Calculations on MoSbS$_4$ in P-1, no. 2 (NSP calculation) with r2SCAN+rVV10 yield a density ρ of 4.27 g/cm³ and a cohesive energy of 4.10 eV/atom.

With r2SCAN+rVV10, we obtain for Bi$_2$PN in P1, no. 1 a density ρ of 7.86 g/cm³, a ΔE vs. competing phases of 78 meV atom⁻¹, a cohesive energy of 3.47 eV/atom and a density of states at the Fermi level of 0.05 per eV per atom.

With r2SCAN+U, we obtain for BaFeAs$_2$O$_8$ in C2/m, no. 12 a density ρ of 4.60 g/cm³ and a ΔE vs. competing phases of 65 meV atom⁻¹.

Calculations on the strontium technetium oxide SrTcO$_3$ in C2/c, no. 15 with r2SCAN meta-GGA yield a density ρ of 6.12 g/cm³, a ΔE vs. competing phases of 27 meV atom⁻¹ and a cohesive energy of 5.72 eV/atom.